Computed values

intermetallic Mg₈Bi(100) surface [I4/mmm], thickness t = 9.7 Å
functional: HSEsol+SOC
remark: doubtful: it includes the strain energy of another functional's geometry
surface energy σ: 0.75 J/m2

ordered In₀.₅Ga₀.₅F₃ [P3̄1c], neutral Ga-on-In antisite defect (GaIn), supercell size: 48 atoms
functional: r²SCAN
average outward movement of the atoms coordinating the defect site: -0.166 angstrom
maximum host-atom displacement Δr_max: 0.169 angstrom

yttrium cobalt nickel telluride Y₆CoNiTe₂ [Pm]
functional: r²SCAN
N(E) within ~0.4 eV of EF: 0.815 states/eV per atom
energy relative to the composition-weighted average of Y₃CoTe and Y₃NiTe in their P21/m forms: 2.905 meV/atom

Sr2Rh3PdGe4 [P-4m2], neutral H interstitial, 30-atom cell
functional: GGA-PBEsol
N(E) within ~0.4 eV of EF: 0.586 states/eV per atom

intermetallic CaPdAuGa₂(100) surface [P4/nmm], thickness t = 4.2 Å
functional: r²SCAN+rVV10
remark: doubtful
N(E) within ~0.2 eV of EF: 0.315 states/eV per atom

intermetallic CaSc₂Pt₃(110) surface [P4/mmm], thickness t = 9.2 Å
functional: r²SCAN
average distance from each atom to its closest neighbor: 2.740 angstrom
vertical distance between the film's topmost and bottommost nuclei: 7.547 angstrom
minimum interatomic distance: 2.621 angstrom

intermetallic Hf₃PtCu₂Zn₃ [P6̄2m]
functional: HSE
remark: doubtful: it includes the strain energy of another functional's geometry
ΔEf: -0.38 eV per atom

ordered Hf₀.₄Zr₀.₂Ti₀.₄S₂ [C2/m], 2D sheet, layer number N = 1
functional: SOGGA
electron affinity (EA): 5.56 eV